First-principles data

With transition-state theory on ωB97M-V//r2SCAN+rVV10, we obtain for HfCl4 adsorbed on amorphous InGaZnO4 with 6.9 OH per nm² (1.16 nm² cell) (remark: not checked against measurements; includes a rearrangement of the surface; one patch of a glass that a learned potential made; the adsorbed molecule has a nearly broken bond; the slab has a lower form) an activation energy of non-dissociative desorption at 250 °C (Arrhenius) of 3.34 eV, a lg(k_des/s⁻¹), molecular desorption, T = 150 °C of -21.1, a lg(k_des/s⁻¹), molecular desorption, T = 250 °C of -13.5, a lg(k_des/s⁻¹), molecular desorption, T = 350 °C of -8.3 and a lg(k_des/s⁻¹), molecular desorption, T = 450 °C of -4.6.

With HSE06 (partly with r2SCAN force constants) + T-matrix and Boltzmann transport, we obtain for an antimony atom occupying a phosphorus lattice site in zinc-blende gallium phosphide (uncharged) (remark: the same calculation in r2SCAN missed its lab check) a lattice thermal conductivity at 300 K for a defect concentration of 1 × 10¹⁷ cm⁻³ of 113 W m-1 K-1, a lattice component of the thermal conductivity at 300 K with 1 × 10¹⁸ defects per cm³ of 107 W m-1 K-1, a κ_lat(300 K) at a defect concentration of 1×10¹⁹ cm⁻³ of 81.1 W m-1 K-1, a phonon thermal conductivity at 300 K and a defect density of 1 × 10²⁰ cm⁻³ of 44.2 W m-1 K-1 and a lattice thermal conductivity at 300 K for a defect concentration of 1 × 10²¹ cm⁻³ of 19.3 W m-1 K-1.

With r2SCAN-D4/SMD//B3LYP-D4 with 12 explicit outer waters, we obtain for the aqueous half-reaction [VOCl2(OH)(H2O)2] + H⁺ + e⁻ ⇌ [VOCl2(H2O)3] (remark: the method's mean absolute error on like measurements is 0.30 V; a species may have a lower form) a standard redox potential (vs. SHE) of 0.75 V.

Calculations on electron-impact dissociative attachment of FeI2(CO)2 gas forming FeI(CO)2 and I⁻ with r2SCAN-D4//ωB97X-D3(BJ) (remark: not checked against measurements; a ground state's spin is unsure) yield a thermodynamic threshold energy at 0 K of -1.08 eV.

With LDA, we obtain for Al-doped polar orthorhombic Hf0.5Zr0.5O2 (Pca2₁) with Al on 6.25% of cation sites and charge-compensating vacancies on 1.56% of O sites ((111) film, -1% biaxial strain, Hf15Zr15Al2O63 SQS cell, single domain, axis 1 = long axis, axis 3 ∥ P (fluorite reference)) (remark: not checked against measurements) an elastic stiffness C11 of 388 GPa, an elastic stiffness C22 of 410 GPa, an elastic stiffness C33 of 406 GPa, an elastic stiffness C23 of 144 GPa, an elastic stiffness C13 of 133 GPa and an elastic stiffness C12 of 160 GPa.

With optB88-vdW//rev-vdW-DF2, we obtain for *MoH2 → *MoH + *H on Mo5Si3(110) (Si-terminated) (remark: this method puts whole depositions too far uphill) a Δ_rE for separately adsorbed species of -0.05 eV.

Calculations on the (110) face of tungsten with one bromine atom incorporated substitutionally in its first atomic layer (structural relaxation displaces bromine from the site) with rev-vdW-DF2 yield a height of Br relative to the top atomic plane of the clean surface of 1.65 Å, a shift of Br from its lattice site of 2.06 Å, a distance from the bromine atom to its nearest tungsten neighbor of 2.61 Å, a q_Bader(Br) of -0.52 e and a maximal displacement magnitude among host atoms of 0.09 Å.

Calculations on a nitrogen-site vacancy in 2H-aluminum nitride (charge state 0, total spin 1/2, point group approx. Cs) with DD-PBE0 on HSE06 geometries yield a net spin magnetization summed over all Al sites of 0.72 electrons and a net spin magnetization summed over all N sites of 0.28 electrons.

Calculations on an O atom (bonded to 2 Hf at 2.02 to 2.17 Å and 1 W at 2.07 Å; 2.5 Å from the defect's centre; 1.9 Å into the orthorhombic Hf0.5Zr0.5O2 from the electrode's outer plane that the polarization points away from) at interstitial O (in the electrode's outer plane that the polarization points away from) in a stack of orthorhombic Hf0.5Zr0.5O2 between W(001) electrodes with 6.0 more O per nm² with PBEsol ΔSCF on r2SCAN geometries (remark: atoms' shifts narrowly missed their lab check; one small model of the interface; the stack has a lower, rebuilt form) yield an O 1s binding energy shift with respect to the same atom without the defect of -0.06 eV, an initial-state contribution to the O 1s core-level shift relative to the same atom without the defect of -0.26 eV and a core-hole screening contribution to the O 1s shift with respect to the same atom in the absence of the defect of 0.20 eV.

Calculations on C (Fd-3m) (under a constant hydrostatic tension of 2 GPa, in tension along [100], other stresses relaxed, stress and strain counted from the hydrostatic state) with r²SCAN yield a transverse strain ε_⊥ orthogonal to [010] and the load under an applied tensile strain of 30% of 1.6 %, a transverse strain ε_⊥ orthogonal to [010] and the load under an applied tensile strain of 32.5% of 2.1 %, a transverse strain ε_⊥ orthogonal to [010] and the load under an applied tensile strain of 35% of 2.6 %, a transverse strain ε_⊥ orthogonal to [010] and the load under an applied tensile strain of 37.5% of 3.1 %, a transverse strain ε_⊥ orthogonal to [010] and the load under an applied tensile strain of 40% of 3.7 % and a transverse strain ε_⊥ orthogonal to [010] and the load under an applied tensile strain of 42.5% of 4.2 %.

With HSE06, we obtain for a Si atom (bonded to 1 O at 1.65 Å and 3 C at 1.84 to 1.90 Å; 0.8 Å into the 4H-SiC from the interface) in a stack of SiO2 layer on the 4H-SiC(11-20) surface (remark: one small model of the interface) a ground-state Si partial charge from intrinsic atomic orbitals of 1.27 e.

With rev-vdW-DF2, we obtain for a bilayer of WSSe (S-W-Se from the bottom) on MoSSe (S-Mo-Se from the bottom) in AbA BaB stacking (stacking listed bottom to top, anions in uppercase, layers strained to a common in-plane lattice constant) (remark: not checked against measurements; sensitive to the choice of valence shells) a vdW gap d_vdW (atomic plane to atomic plane) of 3.116 Å.

Calculations on the reaction O-H* + (O)2MoCl3* → (O)3MoCl2* + HCl (later ligand exchange; following O-H* + MoCl5 → O-MoCl4* + HCl and then O-H* + O-MoCl4* → (O)2MoCl3* + HCl; the grafted Mo is bonded to two O and one OH of the surface) on hydroxylated α-Al2O3(0001) with 15.3 bridging OH/nm² (1.37 nm² supercell) with r2SCAN+rVV10 (remark: this method missed its lab check on barriers; a higher saddle may lie on the way) yield an activation barrier relative to an intermediate of 0.84 eV, a reverse activation barrier with an intermediate as starting state of 0.51 eV and an E_a,overall incl. desorption (largest energy increase from any state to a later one) of 1.03 eV.

Calculations on the hydrogen–silver complex (H_i–Ag_Zn) in B4 zinc oxide (charge 0, Cs symmetry, local vibrational mode: the highest of 4, mainly a stretch of O-H) with RPBE at r2SCAN's lattice yield a mode frequency (harmonic) of 3316 1/cm.

Calculations on gaseous AlH2(iBu) with PBE0-D3(BJ) yield an interatomic distance between the central aluminum atom and the hydrogen atom of the ligand of 1.590 Å, an interatomic distance between the central aluminum atom and the carbon atom of the ligand of 1.962 Å, a q(Al) of the central atom, IAO of 0.80 e and a Q_Bader of the central Al of 2.24 e.

With r2SCAN+rVV10, we obtain for indium- and tantalum-codoped Hf0.5Zr0.5O2, space group Pbcn (No. 60), cation-site fractions 6.25% In and 6.25% Ta (σ = 0, single SQS configuration, Hf14Zr14In2Ta2O64) an effective coordination number of tantalum of 5.7, an average bond length of Ta of 1.986 Å, an effective coordination number of oxygen of 2.9 and an average bond length of O of 2.082 Å.